Calculated properties

| Compound | Symmetry | Case | Theory | Remark | Result |
|---|---|---|---|---|---|
| HfO2 | Pca21 | Mg on Hf's site next to Mg on Hf's site, in its lowest form at each charge | DD-r2SCAN | not checked against measurements | lowest principal value of the elastic dipole tensor for q = -2, E_F = E_VBM (positive = expansive) -2.8 eV; intermediate principal value of the elastic dipole tensor (positive = expansive) for charge state -2, Fermi level at the VBM 9.2 eV; highest elastic dipole principal value for the defect with charge -2, Fermi level at the top of the valence band (expansion positive) 13.4 eV |
| rock-salt MgO | - | Pt in an interstitial position, most stable configuration on the diffusion path | PBEsol | not checked against measurements | lowest principal elastic dipole moment at charge 0 (positive sign: defect expands the lattice) 27.2 eV; middle principal value of the elastic dipole tensor P_ij at q = 0 (positive = expands the crystal) 33.7 eV; P_1 in the 0 charge state (elastic dipole principal values ordered P_1 ≥ P_2 ≥ P_3, positive for dilatation of the crystal) 45.9 eV |
| diamond cubic Si | - | Li–Au defect pair (Li_i–Au_Si), lowest-energy structure taken separately for each charge | DD-r2SCAN | - | lowest principal value of the elastic dipole tensor for q = -1, E_F = E_VBM (positive = expansive) -0.4 eV; intermediate principal value of the elastic dipole tensor (positive = expansive) for charge state -1, Fermi level at the VBM 7.4 eV; highest elastic dipole principal value for the defect with charge -1, Fermi level at the top of the valence band (expansion positive) 8.8 eV |
| beta-Ga2O3 | C2/m | Ca on Ga's site next to Zn on Ga's site, in its lowest form at each charge | DD-r2SCAN | the supercell may bias an open shell's anisotropy; not checked against measurements | lowest principal value of the elastic dipole tensor for q = -1, E_F = E_VBM (positive = expansive) 15.4 eV; intermediate principal value of the elastic dipole tensor (positive = expansive) for charge state -1, Fermi level at the VBM 18.6 eV; highest elastic dipole principal value for the defect with charge -1, Fermi level at the top of the valence band (expansion positive) 23.4 eV |